DFT results

When C2CrSc (space group P63/mmc, No. 194) is calculated with DFT (r2SCAN), the shear modulus is 140 GPa and the Young's modulus E is 337 GPa.
When HgInGaO4 (space group Imma) is calculated with DFT (r2SCAN), the magnetic moment is 0.00 μB per atom.
When interstitial C in Mg2ZnO3 (space group P-3m1) is calculated with the study of a defect (r²SCAN, against HSE06's band edges), the formation energy of the defect with the Fermi level at mid-gap, under growth conditions that favour it is 6.04 eV and the formation energy of the interstitial with the Fermi level at midgap, referenced to the pure element is 6.04 eV.
We ran revTPSS on AlHf4N3 (space group P63/mmc, No. 194) and found that its magnetic moment is 0.00 μB per atom.
We ran an optimally tuned hybrid (PBE-based) on AgAlSSe (space group Cc, No. 9) and found that its tuned short-range Hartree–Fock exchange fraction is 35.3 % and its position variance ⟨r²⟩ − ⟨r⟩² of the tuning Wannier function is 2.34 Å².
When Cl2TeTl4 (space group I-42d, No. 122) is calculated with hybrid DFT (HSE06), the calculated minimum vertical gap between the valence and conduction bands is 1.72 eV and the calculated band gap with SOC is 1.17 eV.
When the (401) surface of Sr7W4O19 (space group C2/m) is calculated with DFT (r2SCAN), the surface energy γ is 0.74 J/m².
We ran hybrid DFT (HSE06) on BiCuTe2 (space group Pnma, No. 62) and found that its calculated minimum vertical gap between the valence and conduction bands is 1.10 eV and its calculated band gap with SOC is 0.41 eV.
We ran r²SCAN+rVV10 on Cu2GaAlTe4 (space group C2) and found that its bulk modulus B is 58 GPa.
We ran the study of a defect in DD-RSH-CAM (with r²SCAN's lattice and size correction) on a cadmium interstitial (Cd_i) in 4H-zinc monosulfide (space group P63mc, No. 186) and found that its DD-RSH-CAM donor transition level below the conduction band minimum is 0.91 eV and its DD-RSH-CAM depth of the defect's deepest level from the nearer band edge is 1.22 eV.
When the (112) surface of GeRh5V2 (space group P4/mmm, No. 123) is calculated with DFT (r2SCAN), the work function φ is 4.74 eV.
We ran DFT (PBEsol) on Heusler Ni2HfAl (space group Fm-3m) and found that its ρ is 9.82 g cm⁻³, its signed distance to the hull of all other phases (positive above) is 14 meV/atom and its D(E_F) is 0.70 per eV per atom.
When interstitial S in Sc3InN2 (space group P63/mmc) is calculated with DFT (r2SCAN), the net cell magnetic moment change ΔM for one added S atom is 0.00 μ_B.
When Cu4P3Sr (space group P4/mmm, No. 123) is calculated with r²SCAN+rVV10, the magnetic moment is 0.00 μB per atom.
We ran DFT (r2SCAN) on the (112) surface of Ag3Al8Cu4KTe16 (space group I-4, No. 82) and found that its surface energy γ is 0.27 J/m².
When the (11-20) surface of AsInTe3 (space group R3m, No. 160) is calculated with r²SCAN+rVV10, the surface energy γ is 0.39 J/m².
When Ga24ZrSi7C8N24 (space group Cm) is calculated with r²SCANh, the magnetic moment is 0.00 μB per atom.
We ran r²SCAN+rVV10 on B4Hf3 (space group Immm, No. 71) and found that its mean atomic volume is 11.5 Å³ per atom.
When a neutral nitrogen-site vacancy (VN) in N5Zr4 (space group C2/m, No. 12) is calculated with DFT (r2SCAN), the change in total cell magnetization due to one vacancy is 0.00 μ_B.
We ran DFT (r2SCAN) on the (301) surface of CrPd8 (space group I4/mmm) (remark: on (301), with the saddle 0.82 eV below the gas) and found that its dissociative adsorption barrier of gas-phase H2S (r2SCAN) is 0.00 eV.
When a neutral tellurium-site vacancy (VTe) in rock-salt lead monotelluride (Te-rich conditions) is calculated with r²SCAN+rVV10, the defect formation energy is 2.41 eV.
When C2CoNa2O6 (space group R-3, No. 148) is calculated with r²SCAN+rVV10, the magnetic moment is 0.00 μB per atom.
When As6BiK3Se12 (space group P-3, No. 147) is calculated with DFT (r2SCAN), the ρ is 4.32 g cm⁻³, the signed distance to the hull of all other phases (positive above) is -16 meV/atom and the atomisation energy per atom is 2.89 eV atom⁻¹.
When BiCoO3 (space group Pnma) is calculated with r²SCAN+U, the ρ is 8.90 g cm⁻³ and the signed distance to the hull of all other phases (positive above) is 102 meV/atom.
When the (001) surface of C6H5N3 (space group P21/m, No. 11) is calculated with DFT (r2SCAN), the surface energy γ is 0.04 J/m².
When K2Ti4O9 (space group C2/m) is calculated with r²SCAN+rVV10, the ΔE_f is -3.16 eV atom⁻¹.
We ran DFT (r2SCAN) on the (111) surface of GdTl (space group P4/mmm, No. 123) and found that its surface energy γ is 1.00 J/m².
When Al2ILiTe3 (space group Cm, No. 8) is calculated with r²SCAN+rVV10, the ΔE_f is -0.75 eV atom⁻¹.
We ran DFT (r2SCAN) on O15P4Ta2 (space group P21, No. 4) and found that its magnetic moment is 0.00 μB per atom.
We ran r²SCAN+U on Cr2Cu5O10 (space group P-1, No. 2) and found that its maximum local magnetic moment is 0.67 μ_B, its μ_0M_s is 0.00 T and its E(lowest non-FM order) − E(FM) is -74 meV per magnetic atom.
We ran optB86b-vdW on Mg2ZnTe3 (space group Cc) and found that its ρ is 4.28 g cm⁻³ and its signed distance to the hull of all other phases (positive above) is 12 meV/atom.
When the (130) surface of Hf4InN2 (space group Cmcm, No. 63) is calculated with DFT (r2SCAN), the work function φ is 3.85 eV.